Crystal	Symmetry	System	Theory	Remark	Result
hexagonal TiB2	P6/mmm	O bound to the Ti vacancy, oxygen with 2 B in its first coordination shell	r2SCAN	-	nearest O–B separation 1.48 angstrom; d(O–V_Ti) with the vacancy at the nearest ideal Ti site 1.27 angstrom
Ru_3 cluster on a 1T-PtSe2 monolayer	-	most stable cluster geometry obtained, surface reaction not included	PBEsol	the same calculation in r2SCAN+rVV10 missed its lab check; rests on an intact structure that is metastable against reacting with the surface; the flat form isn't level	energy per atom to break the cluster up completely into isolated adatoms on the surface 0.58 eV; formation energy per atom relative to the bulk metal 3.22 eV; per-atom atomization energy of the supported cluster, to free atoms and the bare surface 4.55 eV
NiCp adsorbed on Al/Ni-terminated NiAl(110) precovered with 1.8 Ni(Cp) per nm²	-	cell cross-section 1.64 nm^2	r2SCAN+rVV10//rev-vdW-DF2	the same calculation in rev-vdW-DF2 missed its lab check on clean surfaces; the clean surface's cell may differ in width	change in adsorption energy relative to the clean surface (positive = weaker binding) 0.13 eV
free-standing (100) slab of tetragonal (P42/nmc) ZrO2 with 8 cation layers	-	NH3 adsorbed on both surfaces at 3 per 37 Å² each, indexed to lattice parameters 3.6, 3.6 and 5.2 Å	r2SCAN+rVV10	not checked against measurements	specific surface energy (mean of both faces, relative to the crystal and free NH3 at 0 K) 0.39 J/m2; formation energy relative to monoclinic P21/c bulk and gas-phase NH3 at 0 K 173.9 meV per cation; bulk energy of the parent phase with respect to monoclinic P21/c bulk 60.9 meV per cation
amorphous InGaZnO4	-	Zn atom (neighbours O at 1.97, 2.00 and 2.01 Å; H at 1.72 Å; nearest metal Zn at 2.77 Å; 1.72 Å from the defect) at interstitial H (charge -1; as H on metal; nearest metals Zn at 1.7 Å, Zn at 1.8 Å, Ga at 3.0 Å, Ga at 3.0 Å and Zn at 3.2 Å)	r2SCAN ΔSCF	not checked against measurements; a learned potential made the glass; usually not the lowest form at this charge; without the cell's charged background, about 0.2 eV higher per unit of positive charge	Zn 2p BE shift vs. mean Zn BE of the defect-free film -0.01 eV
the reaction CH3C(CH2)C(CH2)(CH3)O* + O* → CH3C(CH)C(CH2)(CH3)O* + OH* on Ru(0001)	-	-	rev-vdW-DF2	not checked against measurements	ΔEr (each adsorbed species calculated separately) 0.41 eV
t-HfO2:Y (P42/nmc) with 18.8% Y on the cation sublattice and 4.69% charge-compensating V_O on the O sublattice	-	cell and ions relaxed to zero stress, single Hf26Y6O61 SQS cell	LDA	not checked against measurements; the tetragonal cell is distorted, and is tetragonal only on average; nearer to cubic than to tetragonal	one third of the trace of the optical dielectric tensor 4.99
reaction MoCp2(NH)* → MoCp2* + NH* on Mo/N-terminated β-Mo2N(001)	-	-	r2SCAN+rVV10//rev-vdW-DF2	the same calculation in rev-vdW-DF2 missed its lab check; the program warned about an electronic state; the barrier may be far too high, as the path may not begin at the reactant's lowest pose	reaction barrier measured from the adsorbed reactant 0.73 eV
amorphous gallium-zinc oxide (1:1 Ga:Zn)	-	H atom (of a hydroxyl; nearest O at 1.001 and 1.71 Å; its O has Ga at 1.88 Å (which has 4 O), Zn at 2.07 Å (5 O), Zn at 2.27 Å (5 O)) at interstitial H (charge +1; as a hydroxyl; nearest metals Ga at 2.2 Å, Zn at 2.4 Å, Zn at 2.5 Å, Zn at 2.6 Å and Ga at 2.7 Å)	HSE06 on r2SCAN geometries	such values missed their lab check, which had only other elements; a learned potential made the glass	electric quadrupole coupling constant C_Q of the ²H nucleus 0.192 MHz; EFG asymmetry parameter η 0.10
monoclinic (P21/c) ZrO2 with Al on 6.25% of the cation sites and V on 6.25% of the cation sites	-	stress-free, one quasi-random Zr28Al2V2O64 cell	r2SCAN+rVV10	-	monoclinic angle β 98.4 degrees; average volume per cation 34.62 Å³
gas-phase dissociative ionization e⁻ + TeH(tBu) → TeH + tBu⁺ + 2 e⁻	-	-	PBE0-D3(BJ)//ωB97X-D3(BJ)	not checked against measurements	0 K thermochemical threshold energy 8.64 eV
wurtzite-type Al0.75Sc0.25N with yttrium substituted on 8.33% of the cation sites	-	biaxially strained (-2%) (0001) film, single Al32Sc12Y4N48 SQS, coherent polarization reversal through the layered hexagonal phase	LDA	-	ferroelectric polarization Ps along c, half of the total reversal 2P_s 121.3 μC cm⁻²
adsorbate-free Mo (110) facet	-	F atom (in F3Si; bonded to Si) of reacted SiF4 (split into F3Si (on Mo) and F (on Mo)), surface coverage 0.89 nm⁻²	RPBE ΔSCF on r2SCAN+rVV10 geometries	its lab check passed, but had no case like this; other products may be lower	fluorine 1s electron binding energy below the Fermi level after calibration against a single experimental peak 685.85 eV
(0001)-oriented β-Si3N4 with 6.0 NH2 and 6.0 NH surface species per nm²	-	band of the antisymmetric N-H stretch of hydrogen-bonded NH2 bonded to two Si (one mode per cell) at the reacting site after the step N-MoCl4* + NH3 → N-MoCl3(NH2)* + HCl (earlier: MoCl5 binds at N-H and loses Cl as HCl; one surface proton had also moved), supercell cross-section 1.5 nm²	rev-vdW-DF2	such values missed their lab check in r2SCAN+rVV10; the product may have lower forms	harmonic vibrational frequency 2777 cm-1
reaction between HF and Sc(OH)2(OSc(OH)2(H2O))(H2O) in water yielding ScF(OH)2(H2O) and Sc(OH)3(H2O)	-	undissociated solutes at 1 mol L⁻¹ in pure water, no explicit solvent molecules	PBE0-D3(BJ)/SMD//B3LYP-D4	checked against only a few measurements; the continuum hydrates HF too weakly	G(products) − G(reactants) at 25 °C -24.0 kJ mol⁻¹
regular O site near the interface between amorphous InGaZnO4 and amorphous SiO2 on top of it	-	5.6 Å into the amorphous SiO2 from interface 1, total charge +1, reaction: O-H → H on another O, sought towards the channel's middle	r2SCAN	one path at one site in one model; the products have a lower arrangement; not checked against measurements	Ea,rev 0.59 eV; ΔE = E_final − E_initial -0.24 eV